Calculated properties

| compound | space group | case | functional | remark | result |
|---|---|---|---|---|---|
| bare Mo(110) | - | band of the antisymmetric C-H stretch of CH3 bonded to O (2 modes per cell) at the reacting site before the step OMe* + H* → MeOH (earlier: MeOH dissociates at a bond to H), 1.1 nm² cell | r²SCAN+rVV10 | not checked against measurements | surface-normal component of the infrared intensity per cell 0.1 km/mol |
| zinc-blende GeSi | #216 | Si-site Cd (Cd_Si), an ordered alloy, charge 0, spin 1, about C3v symmetry, nucleus: Ge with 4 Si at 2.40 to 2.41 Å, 3.81 Å from the atom with the most spin, mean of 6 alike | DD-PBE0 on HSE06 geometries | the ground state is unsure; probably depends on the cell's size; the isotropic part lacks core polarization | ⁷³Ge Fermi contact hyperfine interaction -2.06 MHz; ⁷³Ge anisotropic hf coupling A_aniso (A∥ = A_iso + 2A_aniso) -0.96 MHz |
| gaseous AlCl2(StBu) | - | name: (tert-butanethiolato)dichloroaluminium | binary-encounter-Bethe (BEB) theory on Hartree-Fock orbitals with an ωB97M-V threshold | this method missed its lab check | total electron-impact ionization cross section at the peak 22.1 Å² |
| GaN | P63mc | interstitial Be at the threading edge (a-type) dislocation, Burgers vector 1/3⟨11-20⟩, line along [0001], glide plane (1-100), core structure: 5/7 ring, one defect per 10.4 Å of line | r²SCAN | this method missed its lab check in Si | E_b to the dislocation (E_b > 0 attractive), E_F − E_VBM = 1.14 eV 4.04 eV; E_b to the dislocation (E_b > 0 attractive), E_F − E_VBM = 1.99 eV 5.74 eV |
| Al3Ti | #139 | free-standing wire, 1.29 nm across and running along [100],, D0₂₂ phase, 32 atoms per 1D unit cell, Al24Ti8 | r²SCAN | magnetic here, unlike the bulk, perhaps spuriously | g(E_F), electronic density of states per atom at the Fermi level 0.523 states/(eV atom) |
| HfO4Zr | #7 | Ta–N complex (Ta_Hf–N_O), ordered alloy, lowest-energy configuration for each charge state | DD-r²SCAN | the supercell may bias an open shell's anisotropy; not checked against measurements | slope of defect formation energy vs. (001) biaxial tensile strain, charge state -1, Fermi level at VBM -7 meV/%; dE^f/dε under [100] uniaxial tension, charge state -1, E_F = E_V 33 meV/% |
| F2Mg | #136 | rutile-type structure, shear on (110) along [001], other stresses relaxed | r²SCAN | - | volume strain ε_V under 1.4% applied shear strain 0.0 %; volume strain ε_V under 3.5% applied shear strain 0.0 %; volume strain ε_V under 7% applied shear strain 0.1 %; volume strain ε_V under 10.5% applied shear strain 0.2 %; volume strain ε_V under 14% applied shear strain 0.4 %; volume strain ε_V under 17.5% applied shear strain 0.6 % |
| rutile O2Ti | - | Ti-site Tc (Tc_Ti), charge -2, spin 3/2, about Cs symmetry, nucleus: Tc with 6 O at 1.97 to 2.06 Å, part of the defect and with the most spin | PBEsol on HSE06 geometries | this charge is never the stable one | atomic spin population (Voronoi partitioning) 1.486 electrons |
| polar orthorhombic HfO2 | #29 | Sr–C complex (Sr_Hf–C_O), charge -1, at a 3-fold site of O, C1 symmetry, local vibrational mode: the 2nd highest of 2, an asymmetric Hf-C-Hf stretch | r²SCAN | its lab check passed, but had no case like this; may lie within the host's longitudinal optical band | harm. freq. 800 cm^-1 |
| a-InZnO (In:Zn = 2:1) | - | O atom (neighbours In at 2.07 Å (which has 5 O), In at 2.10 Å (5 O), In at 2.13 Å (5 O); 2.63 Å from the defect) at an O vacancy (charge 0; the missing O was bonded to 3 In and 1 Zn; nearest metals In at 1.6 Å, In at 2.1 Å, In at 2.4 Å, Zn at 2.7 Å and In at 3.7 Å) | r²SCAN with half a core hole | such values missed their lab check; a learned potential made the glass; it may ionize in a larger cell | O K-edge onset energy relative to that of the same atom in the defect-free cell -0.03 eV; centre-of-gravity shift of the O K-edge absorption spectrum with respect to the same atom in the defect-free cell 0.02 eV |
| zinc-blende TeZn | - | Zn-site Ti (Ti_Zn), lowest-energy structure taken separately for each charge | HSE06 | not checked against measurements | Fermi level above E_V at which the stable charge state changes between +1 and 0, for a hydrostatic volume change of -1.5% 0.640 eV; Fermi level above E_V at which the stable charge state changes between +1 and 0, for a hydrostatic volume change of +1.5% 0.652 eV; E_v-referenced +1/0 charge-state transition energy at -2% biaxial strain in the (001) plane, most favourable orientation 0.604 eV; E_v-referenced +1/0 charge-state transition energy at +2% biaxial strain in the (001) plane, most favourable orientation 0.572 eV; ε(+1/0) − E_VBM for the lowest-energy orientation under [110] uniaxial stress at -1% strain 0.602 eV; ε(+1/0) − E_VBM for the lowest-energy orientation under [110] uniaxial stress at +1% strain 0.627 eV |
| Bi3SbTe6 | #166 | B at an interstitial site (B_i), ordered phase of the alloy | HSE06 | a lower state may be missing; a further charge may be stable; this method missed its lab check | highest stable defect charge state 3 e; q_min (lowest stable charge state) 0.00 e |
| β-phase Si3N4(0001) at coverages of 6.0 NH2 nm⁻² and 6.0 NH nm⁻² | - | reaction N-SiH(NMe2)2* + N → N-SiH(NMe2)(NMeCH2)* + NH (hydrogen abstraction by a radical; following N-H* + SiH(NMe2)3 → N-SiH(NMe2)2* + HNMe2; the grafted Si is bonded to one NH of the surface), simulation cell of area 1.50 nm² | RPBE//r²SCAN+rVV10 | not checked against measurements | activation energy E_a measured from the adsorbed state 0.37 eV; transition state energy E_TS referenced to the non-interacting reactants 0.43 eV; reverse activation energy relative to the adsorbed products 0.28 eV; overall kinetic barrier (largest E_later − E_earlier over all pairs of states, counting desorption) 0.43 eV |
| precursor complex for the gas-phase TaCl5 + GeH2 → Ta(GeH2Cl)Cl4 insertion | - | singlet spin state | ωB97X-D3(BJ) | - | molar entropy at 298 K and 1 bar referenced to the isolated reactants -148.7 J/(mol K); length of the extra tantalum-hydrogen bond connecting the two reaction partners 1.94 Å; Mayer bond order (MBO) of the additional Ta–H bond linking the reactants 0.42; total Hirshfeld charge of the reactant 1 fragment -0.02 e |
| N-on-O substitutional defect near the amorphous Al2O3/amorphous In3GaZn2O8 heterointerface | - | 2.4 Å into the a-In3GaZn2O8 from interface 1 | r²SCAN | one site in one model; the glass itself may hold the carrier; includes a wider rearrangement of the stack; its depth differs with its charge; the same calculation in HSE06 missed its lab check | Fermi level above the amorphous In3GaZn2O8 VBM at which charge states +5 and 0 have equal formation energy 0.94 eV |
| S on N's site with added H near the interface of Al2O3 on GaN(0001) | - | at a depth of 4.1 Å in GaN, measured from interface 1 between its Ga face (0001) and Al2O3 | r²SCAN | one site in one model; one charge is only metastable; its depth differs with its charge; the same calculation in HSE06 missed its lab check | Fermi level position above the GaN VBM where the stable charge state changes between +2 and +1 3.37 eV |
| reactant complex of the gas-phase protolysis Cu(P(CH3)3)(acac) + N2H4 → Cu(P(CH3)3)(NH2NH) + Hacac | - | singlet; Hacac: acetylacetone (enol), acac: acetylacetonate | r²SCAN-D4//ωB97X-D3(BJ) | not checked against measurements | H(298 K) − ΣH(free reactants, 298 K) -49.7 kJ mol⁻¹ |
| Ti diffusion along the coincidence interface of Mo(110) with Si-terminated 3C-SiC(111) | - | 6:5 supercell match, relative rotation 19.5°, with the strain (2.3% and 0.2%) applied to SiC | RPBE | the same calculation in r2SCAN missed its lab check; an idealized interface | E_seg relative to the most stable bulk Mo site (negative = bound) -0.15 eV |
| clean (110)-oriented AlSb surface | - | reaction GaCl3(g) → GaCl2* + Cl* (dissociative adsorption; GaCl2 goes to the Sb atom and Cl to the Al atom) at two bonded surface atoms (bare Al and bare Sb), surface supercell of 1.61 nm² | RPBE//r²SCAN+rVV10 | r2SCAN+rVV10 missed its lab check on barriers; other bonds change too; the saddle may be that of another motion | activation energy of the reverse reaction 0.20 eV |
| 4H-CSi | - | F–Sc complex (F_i–Sc_Si), 4H polytype, charge -2, on the Si site with 4 C at 1.88 to 1.89 Å, atom: Sc with 4 C at 2.13 to 2.18 Å and 1 F at 2.21 Å, part of the defect | r²SCAN ΔSCF | such values missed their lab check, which had only other elements | Sc 2p core-level binding energy shift relative to substitutional Sc on the Si site in charge state -1 -0.37 eV; initial-state term of ΔE_B(Sc 2p) (reference: Sc on the Si site, defect charge -1) -0.30 eV; Sc 2p XPS shift due to final-state effects (referenced to scandium substituting for silicon in the -1 charge state) -0.07 eV |
| amorphous multicomponent oxide with In, Ga and Zn cations in a mole ratio of 1:4:1 | - | O atom (bonded to 1 In and 2 Ga; 3.15 Å from the defect) at interstitial H (charge +1; as a hydroxyl; nearest metals Zn at 2.4 Å, Ga at 2.6 Å, In at 2.7 Å, Ga at 2.9 Å and Ga at 3.3 Å) | r²SCAN | such values missed their lab check; a learned potential made the glass | C_Q (e²qQ/h) of ¹⁷O 5.20 MHz; EFG asymmetry parameter η 0.83 |
| gaseous Hf(CH2SiMe3)Cl3 | - | name: trichloro(trimethylsilylmethyl)hafnium | binary-encounter-Bethe (BEB) theory on G0W0 levels//ωB97X-D3(BJ) | not checked against measurements | total electron-impact ionization cross section at 12 eV 0.523 Å²; total electron-impact ionization cross section at 15 eV 4.12 Å²; total electron-impact ionization cross section at 20 eV 11.7 Å²; total electron-impact ionization cross section at 30 eV 21.7 Å²; total electron-impact ionization cross section at 50 eV 29.1 Å²; total electron-impact ionization cross section at 70 eV 30.3 Å² |
| α-cristobalite SiO2(101) slab bearing 4.9 single silanols (≡Si-OH) per square nanometer of surface | - | band of the Si-O stretch of O bonded to Al and Si (mixed with the Al-O stretch of O bonded to Al and Si; one mode per cell) at the reacting site after the step O-SiMe3* + AlCl3 → O-AlCl2* + SiMe3Cl (earlier: SiMe3(NMe2) binds at O-H and loses NMe2 as HNMe2), simulation cell of 1.6 nm² | rev-vdW-DF2 | not checked against measurements; the product may have lower forms | surface-normal component of the infrared intensity per cell 210 km/mol |
| Ru | #194 | substitutional-interstitial Ta-N pair (Ta on the Ru site), 2.05 Å pair in a 96-site cell, 4 host atoms common to both first shells, N–Ru coordination number 5 | RPBE on rescaled r²SCAN geometries | not checked against measurements | E_bind (> 0 attractive, < 0 repulsive) 0.535 eV |
| the aqueous cleavage of the Si-H bond of Si(SiH3)3-H (a cluster model of silicon) by OH⁻ | - | no further explicit waters, etchant at 1 mol/L, associative path | r²SCAN-D4/SMD//B3LYP-D4 | this method missed its lab check; no saddle was found, so a constrained structure stands in for it; with so few waters the separated reactants lie too high, so the etchant seems too reactive | G_rel of the 1st TS (forming Si–O bond, 25 °C, zero at separated reactants) 26.6 kJ mol⁻¹ |
| AlNi | #221 | vacancy-mediated vanadium diffusion, substitutional on the Al site, paired with an Al vacancy, chemical potentials limited by the elemental phases or spontaneous vacancy formation, competing compounds neglected | PBEsol on r²SCAN geometries | the same calculation in r2SCAN missed its lab check; diffusion in real samples may be far faster | activation energy for diffusion including vacancy formation in the nickel-rich limit 3.13 eV; activation energy for diffusion including vacancy formation in the aluminum-rich limit 4.25 eV |
| In-on-Si substitutional defect near the amorphous SiO2/amorphous InGaZnO4 heterointerface | - | z = 2.1 Å into a-SiO2 (z = 0 at interface 1), bonding neighbors: 4 O | HISS | one site in one model; shallow levels aren't counted; includes a wider rearrangement of the stack; its depth differs with its charge | q(E_F = E_VBM), a-InGaZnO4 1 e; charge state of lowest formation energy at the conduction band minimum of amorphous InGaZnO4 -1 e |
| Se_N-doped cubic BN (F-43m) at 1.56% N-site occupancy (1.3×10^21 cm^-3) | - | periodic neutral impurities, r2SCAN lattice of the undoped host, spin-orbit coupling neglected | TASK on r²SCAN geometries | the same calculation in HSE06 missed its lab check | calculated change in E_g with doping (host-like valence edge to host-like conduction edge) -0.243 eV |
| N3Ta4 | #139 | N-site Ir (Ir_N), rocksalt superstructure with ordered vacancies, minimum over the inequivalent sites | PBEsol on r²SCAN geometries | not checked against measurements | defect formation energy of dissolved Ir, chemical potentials set by bulk Ir and N2 7.55 eV |
| wurtzite AlN | - | S–Mg complex (S_N–Mg_Al), charge +1, spin 1/2, about Cs symmetry, nucleus: Al with 4 N at 1.87 to 1.90 Å, 4.63 Å from the atom with the most spin, mean of 2 alike | DD-PBE0 on HSE06 geometries | the isotropic part lacks core polarization | isotropic hyperfine parameter a for ²⁷Al -1.53 MHz; ²⁷Al anisotropic hyperfine constant b (A∥ = a + 2b) 1.13 MHz |
| clean In0.5Ga0.5As(110) slab | - | surface Ga atom (bonded to 3 As, and to C of the adsorbate; 0.7 Å below the adsorbate-free surface's top heavy atom) beside intact adsorbed CO, areal coverage of 0.69 per square nanometer | r²SCAN ΔSCF on r²SCAN+rVV10 geometries | its lab check passed, but had no case like this; the alloy is an ordered stand-in; its calibration, in a metal, may not carry over | BE(Ga 2p3/2) relative to E_vac of the surface prior to adsorption (single-line experimental calibration) 1122.05 eV |
| orthorhombic Hf0.5Zr0.5O2 capacitor with TiN(111) electrodes and an excess of 5.6 oxygen atoms per nm² | - | Hf atom (bonded to 6 O at 2.05 to 2.40 Å and 1 N at 2.09 Å; 2.1 Å from the defect's centre; 2.8 Å into the orthorhombic Hf0.5Zr0.5O2 from the electrode's outer plane that the polarization points towards) at an O vacancy (1.5 Å outside the electrode's outer plane that the polarization points towards) in a stack | r²SCAN ΔSCF | atoms' shifts narrowly missed their lab check; one small model of the interface; the oxide has a head-to-head domain wall; includes a wider rearrangement of the stack; atoms move off their sites; a final state screened by an electron from the metal, up to 1 eV under the poorly screened one; the oxide's binding energies are probably too high | offset of the solid's Fermi-referenced Hf 4f binding energy from the vacuum-referenced Hf 4f ionization energy of gaseous HfF4 -8.65 eV |